Calculations on polar orthorhombic (Pca21) Hf0.5Zr0.5O2 with Sc on 6.25% of the cation sites and Ta on 6.25% of the cation sites (σ = 0, Hf14Zr14Sc2Ta2O64 SQS (one configuration), monodomain, direction 1 = longest axis, direction 3 = +P defined from the fluorite structure) with HSE06 hybrid DFT (remark: not checked against measurements) yield a piezo coefficient d33 of -1.6 pm/V, a piezo coefficient d31 of -4.9 pm/V, a piezo coefficient d32 of -1.8 pm/V, a piezo coefficient d15 of -4.3 pm/V, a piezo coefficient d24 of 6.2 pm/V and a piezoelectric strain coefficient d33,f of a laterally clamped film, along c of -3.40 pm/V. With r2SCAN+rVV10, we obtain for wurtzite ZnO with Cd on 8.33% of the cation sites (stress-free, one quasi-random Zn44Cd4O48 cell, single domain) (remark: this method missed its lab check) a piezo coefficient d33 of 14.5 pm/V, a piezo coefficient d31 of -7.1 pm/V, a piezo coefficient d15 of -15.7 pm/V and a piezoelectric strain coefficient d33,f of a laterally clamped film, along c of 6.55 pm/V. With r2SCAN meta-GGA, we obtain for Ga0.75Sc0.25N (wurtzite), In content 8.33% of cation sites (cell and ions relaxed to zero stress, one Ga32Sc12In4N48 SQS cell, single ferroelectric domain) (remark: the same calculation in r2SCAN+rVV10 missed its lab check) a piezo coefficient d33 of 8.8 pm/V, a piezo coefficient d31 of -3.6 pm/V, a piezo coefficient d15 of -3.5 pm/V and a piezoelectric strain coefficient d33,f of a laterally clamped film, along c of 5.59 pm/V. Calculations on wurtzite Al0.67Sc0.33N in which Zn replaces 18.8% of the cations and 6.25% of the N sites are left vacant for charge compensation (cell and ions relaxed to zero stress, one Al23Sc16Zn9N45 SQS cell, single ferroelectric domain) with HSE06 hybrid DFT (remark: the same calculation in r2SCAN+rVV10 missed its lab check) yield a piezo coefficient d33 of 27.8 pm/V, a piezo coefficient d31 of -9.5 pm/V, a piezo coefficient d15 of -1.8 pm/V and a piezoelectric strain coefficient d33,f of a laterally clamped film, along c of 14.60 pm/V. Calculations on wurtzite Al0.67Sc0.33N with Zn on 4.17% of the cation sites and Si on 4.17% of the cation sites (stress-free, one quasi-random Al28Sc16Si2Zn2N48 cell, single domain) with DFT (PBEsol) (remark: the same calculation in r2SCAN+rVV10 missed its lab check) yield a piezo coefficient d33 of 29.0 pm/V, a piezo coefficient d31 of -10.5 pm/V, a piezo coefficient d15 of -2.9 pm/V and a piezoelectric strain coefficient d33,f of a laterally clamped film, along c of 14.17 pm/V. Calculations on Al0.75Sc0.25N (wurtzite), Ga content 16.7% of cation sites (cell and ions relaxed to zero stress, one Al28Sc12Ga8N48 SQS cell, single ferroelectric domain) with DFT-LDA (remark: the same calculation in r2SCAN+rVV10 missed its lab check) yield a piezo coefficient d33 of 15.1 pm/V, a piezo coefficient d31 of -5.8 pm/V, a piezo coefficient d15 of -3.2 pm/V and a piezoelectric strain coefficient d33,f of a laterally clamped film, along c of 8.89 pm/V. With HSE06 hybrid DFT, we obtain for O-doped wurtzite Al0.67Sc0.33N with O on 12.5% of anion sites and charge-compensating vacancies on 4.17% of cation sites (cell and ions relaxed to zero stress, one Al30Sc16N42O6 SQS cell, single ferroelectric domain) (remark: the same calculation in r2SCAN+rVV10 missed its lab check) a piezo coefficient d33 of 22.6 pm/V, a piezo coefficient d31 of -7.8 pm/V, a piezo coefficient d15 of -2.1 pm/V and a piezoelectric strain coefficient d33,f of a laterally clamped film, along c of 12.93 pm/V. With DFT (PBEsol), we obtain for polar orthorhombic (Pca21) HfO2 with Y on 6.25% of the cation sites and Ta on 6.25% of the cation sites (stress-free, one quasi-random Hf28Y2Ta2O64 cell, single domain, axis 1 the long one and 3 along the polarization as counted from fluorite) (remark: not checked against measurements) a piezo coefficient d33 of -2.1 pm/V, a piezo coefficient d31 of -2.8 pm/V, a piezo coefficient d32 of -1.8 pm/V, a piezo coefficient d15 of -2.5 pm/V, a piezo coefficient d24 of 8.0 pm/V and a piezoelectric strain coefficient d33,f of a laterally clamped film, along c of -3.60 pm/V. With DFT-LDA, we obtain for AlN (wurtzite), Gd content 16.7% of cation sites (cell and ions relaxed to zero stress, one Al40Gd8N48 SQS cell, single ferroelectric domain) (remark: the same calculation in r2SCAN+rVV10 missed its lab check) a piezo coefficient d33 of 9.7 pm/V, a piezo coefficient d31 of -4.3 pm/V, a piezo coefficient d15 of -5.1 pm/V and a piezoelectric strain coefficient d33,f of a laterally clamped film, along c of 6.10 pm/V. With r2SCAN meta-GGA, we obtain for polar orthorhombic (Pca21) ZrO2 with Al on 18.8% of the cation sites and compensating vacancies on 4.69% of the O sites (stress-free, one quasi-random Zr26Al6O61 cell, single domain, axis 1 the long one and 3 along the polarization as counted from fluorite) (remark: not checked against measurements; the polar phase is strongly distorted; functionals disagree widely) a piezo coefficient d33 of -0.2 pm/V and a piezoelectric strain coefficient d33,f of a laterally clamped film, along c of -1.17 pm/V. With r2SCAN+rVV10, we obtain for Ca-substituted polar orthorhombic ZrO2 with Ca on 9.38% of cation sites and 4.69% of the O sites vacant to compensate it (σ = 0, Zr29Ca3O61 SQS (one configuration), monodomain, direction 1 = longest axis, direction 3 = +P defined from the fluorite structure) (remark: not checked against measurements; the polar phase is strongly distorted; uncertain, as one strain is very soft; functionals disagree widely) a piezo coefficient d33 of -1.5 pm/V. Calculations on wurtzite Al0.75Sc0.25N doped with Zr (6.25% of cation sites), charge-compensated by cation vacancies (2.08% of cation sites) (cell and ions relaxed to zero stress, one Al32Sc12Zr3N48 SQS cell, single ferroelectric domain) with HSE06 hybrid DFT (remark: the same calculation in r2SCAN+rVV10 missed its lab check) yield a piezo coefficient d33 of 21.6 pm/V, a piezo coefficient d31 of -7.4 pm/V, a piezo coefficient d15 of -1.9 pm/V and a piezoelectric strain coefficient d33,f of a laterally clamped film, along c of 12.81 pm/V.